First-principles data

- Al₂CS (space group R3m, rhombohedral), (112̄0) facet, t_film = 6.8 Å: GGA-PBEsol surface energy 1.16 J/m2
- wurtzite AlN (space group P63mc), (11-20) surface, 6.3 Å film: GGA-PBE surface energy 2.19 J/m2
- AsGa₃P₂ (space group Imm2, orthorhombic), (010) facet, t_film = 11.8 Å: PET-OMat-S (machine-learned potential) surface energy 0.73 J/m2
- lithium calcium magnesium silicide Li₄CaMgSi₂ (space group R3m, rhombohedral), (112̄0) facet, t_film = 9.0 Å: GGA-PBEsol surface energy 0.76 J/m2
- Ru (space group Fm-3m), (110) surface, 5.4 Å film: GGA-PBEsol (remark: doubtful: it includes the strain energy of another functional's geometry) surface energy 3.20 J/m2
- delta′-niobium(III) nitride, (112̄0) facet, t_film = 4.5 Å: GGA-PBE surface energy 2.46 J/m2
- MnS₂ (manganese disulphide) (space group Pa3̄, cubic), (001) facet, t_film = 5.5 Å: MACE-MPA-0 (machine-learned potential) surface energy 0.67 J/m2
- Cu3In2AlO6 (space group C2/m), (100) surface, 7.0 Å film: revPBE+D3(BJ) (remark: doubtful: it includes the strain energy of another functional's geometry) surface energy 2.04 J/m2
- SrI₂ (strontium diiodide) (space group Pnma, orthorhombic), (100) facet, t_film = 12.6 Å: PBE+D4 surface energy 0.17 J/m2
- intermetallic CoAg (space group P6̄m2, hexagonal), (112̄0) facet, t_film = 4.0 Å: PET-OMat-S (machine-learned potential) surface energy 1.16 J/m2
- hafnium titanium carbide Hf₂TiC₃ (space group Immm, orthorhombic), (001) facet, t_film = 9.6 Å: GGA-PBE (remark: doubtful: it includes the strain energy of another functional's geometry) surface energy 3.58 J/m2
- tetragonal barium iron arsenide (space group I4/mmm, tetragonal), (101) facet, t_film = 7.6 Å: GGA-PBE (remark: doubtful) surface energy 1.07 J/m2
- Mn3Ir (space group P63/mmc), (0001) surface, 8.0 Å film: WC (remark: doubtful: it includes the strain energy of another functional's geometry) surface energy 3.00 J/m2
- zirconium nitride Zr₂N (space group P4₂/mnm, tetragonal), (001) facet, t_film = 8.2 Å: MACE-MPA-0 (machine-learned potential) surface energy 2.09 J/m2
- rubidium cadmium arsenide RbCd₄As₃ (space group R3̄m, rhombohedral), (112̄0) facet, t_film = 11.2 Å: r²SCAN (remark: doubtful: it includes the strain energy of another functional's geometry) surface energy 0.44 J/m2
- rocksalt vanadium(IV) carbide, (001) facet, t_film = 8.3 Å: SevenNet-l3i5 (machine-learned potential) surface energy 1.70 J/m2; vs expt.: VC (Fm-3m): mean surface energy = 1.35 J/m²